DFT (r2SCAN) predicts that a Zn atom (neighbours O at 1.93, 2.00 and 2.04 Å; H at 1.67 Å; nearest metal Zn at 2.66 Å; 1.67 Å from the defect) at an O vacancy holding one H (charge +1; as H on metal; the missing O was bonded to 2 In and 2 Zn; nearest metals Zn at 1.9 Å, In at 2.1 Å, In at 2.9 Å, Zn at 3.1 Å and Ga at 3.1 Å) in amorphous In-Ga-Zn oxide (In:Ga:Zn = 3:1:2) (remark: not checked against measurements; a learned potential made the glass; without the cell's charged background, about 0.2 eV higher per unit of positive charge; with the core hole its sign may differ) has an initial-state Zn 1s binding-energy shift (relative to its element's mean in the defect-free film) of 0.54 eV and an initial-state Zn 1s binding-energy shift (relative to the same atom without the defect) of 0.42 eV.
DFT (PBEsol) predicts that the step along [001] on the (110) surface of WSi2 (C11b structure, unreconstructed, one layer high, from the vicinal (310) surface with terraces 4.5 Å wide) (remark: such dipoles came out smaller than the few measured ones) has a step dipole moment per period (positive if it lowers the work function) of -0.362 D.
scalar-relativistic r²SCAN gives an isolated pair of neutral Y and I atoms (lowest electronic state found) a highest occupied orbital energy (1.4 Å apart) of -3.34 eV, a highest occupied orbital energy (1.5 Å apart) of -3.03 eV, a highest occupied orbital energy (1.6 Å apart) of -3.47 eV, a highest occupied orbital energy (1.8 Å apart) of -3.58 eV, a highest occupied orbital energy (2 Å apart) of -3.60 eV and a highest occupied orbital energy (2.2 Å apart) of -3.72 eV.
r²SCAN+rVV10//rev-vdW-DF2 predicts that MoOI2 on Si-terminated Mo5Si3(110) (remark: the same calculation in rev-vdW-DF2 missed its lab check on binding energies) has a harmonic free energy of adsorption at 10 Pa (200 °C) of -3.35 eV, a harmonic free energy of adsorption at 10 Pa (300 °C) of -3.02 eV and a harmonic free energy of adsorption at 10 Pa (400 °C) of -2.70 eV.
r²SCAN+rVV10 predicts that SiMe3(OMe) adsorbed on bare CoSi2(111), ending in a Si-Co-Si trilayer (molecular adsorption, coverage 0.91 nm⁻²) has a net Bader charge on the adsorbate of -0.08 e and a work function change on adsorption of -1.47 eV.
LAK ΔSCF on r²SCAN geometries predicts that a Ga atom (with a share of the trapped electrons; neighbours O at 1.86, 1.87 and 1.94 Å; nearest metal In at 2.76 Å; 1.69 Å from the defect) at an O vacancy (charge 0; the missing O was bonded to 2 In and 2 Ga; nearest metals Ga at 1.7 Å, In at 1.8 Å, In at 2.4 Å, Ga at 2.5 Å and In at 3.3 Å) in amorphous InGaZnO4 of low density (5.53 g/cm³) (remark: not checked against measurements; a learned potential made the glass) has a core-level Ga 2p binding-energy shift (relative to its element's mean in the defect-free film) of -0.48 eV.
PBEsol on r²SCAN geometries predicts that interstitial H (2.5 Å into the orthorhombic Hf0.5Zr0.5O2 from the electrode's outer plane that the polarization points towards; nearest its centre are H at 0.0 Å, Hf at 2.0 Å and Hf at 2.0 Å) in a stack of TiN(111)/o-Hf0.5Zr0.5O2/TiN(111) capacitor with 5.6 excess O atoms/nm² (remark: atoms' shifts narrowly missed their lab check; one small model of the interface; the oxide has a head-to-head domain wall) has an initial-state Hf 4f binding-energy shift caused by the defect (one atom 2.0 Å from the defect's centre, the lower in value of 2 sorts there) of -0.41 eV, an initial-state Hf 4f binding-energy shift caused by the defect (one atom 2.0 Å from the defect's centre, the higher in value of 2 sorts there) of -0.27 eV, an initial-state O 1s binding-energy shift caused by the defect (one atom 2.1 Å from the defect's centre) of -0.40 eV, an initial-state O 1s binding-energy shift caused by the defect (one atom 2.2 Å from the defect's centre) of -0.20 eV, an initial-state O 1s binding-energy shift caused by the defect (one atom 2.3 Å from the defect's centre, the lower in value of 2 sorts there) of -0.09 eV and an initial-state O 1s binding-energy shift caused by the defect (mean over 2 atoms 2.3 Å from the defect's centre, the higher in value of 2 sorts there) of 0.01 eV.
harmonic transition-state theory on rev-vdW-DF2 predicts that the reaction Mo(N(CH3)2)4* + O* → Mo(CH3NCH2)(N(CH3)2)3* + OH* on Mo(111) (remark: this method missed its lab check on barriers) has a log10 of the forward rate constant in s⁻¹ (200 °C, per site at unit coverages) of 6.8, a log10 of the forward rate constant in s⁻¹ (300 °C, per site at unit coverages) of 7.8, a log10 of the forward rate constant in s⁻¹ (400 °C, per site at unit coverages) of 8.5 and a log10 of the backward rate constant in s⁻¹ (300 °C, per site at unit coverages) of 4.2.
DFT (r2SCAN) gives a Zn atom (bonded to 5 O at 1.93 to 2.30 Å) in amorphous 2:2:1 indium-gallium-zinc oxide (quenched, defect-free, sample ID 8) (remark: such values missed their lab check; a learned potential made the glass) a quadrupole coupling C_Q of ⁶⁷Zn of -26.8 MHz and a field-gradient asymmetry η of 0.61.
hybrid DFT (HSE06) predicts that an Al atom (bonded to 3 O at 1.76 to 1.80 Å and 1 N at 1.86 Å; 0.9 Å into the amorphous Al2O3 from the interface at the N face (000-1) of GaN) in a stack of Al2O3 on GaN(0001) (remark: one small model of the interface; the glass has partly ordered) has an intrinsic-atomic-orbital (IAO) charge of Al (ground state) of 1.27 e.
ωB97X-D3(BJ) gives gaseous CHF2CHF (name: 1,2,2-trifluoroethyl radical) a shortest C-F bond length of 1.333 Å, a longest C-F bond length of 1.375 Å, a C-C distance of 1.484 Å, a shortest C-H bond length of 1.084 Å and a longest C-H bond length of 1.094 Å.
DFT (PBEsol) predicts that (Ga + Ta)-doped rutile TiO2 (8-f.u. cell, Ti sites substituted with 2 Ga and 2 Ta) (energetically most favorable arrangement found, stress-free monoclinic cell (Cm), referred to ideal rutile axes with a ≤ b) (remark: not checked against measurements; functionals disagree on whether it's polar; the cell is polar, so this may be a frozen ferroelectric's response; undoped rutile TiO2 comes out much too soft; includes local shifts around the defects) has an ionic polarization from formal charges of 5.4 μC/cm².